Task: estimate the HSE result for Cu2HgGeS3Se in Cm (remark: doubtful: it includes the strain energy of another functional's geometry).
Answer: enthalpy of formation -0.38 eV per atom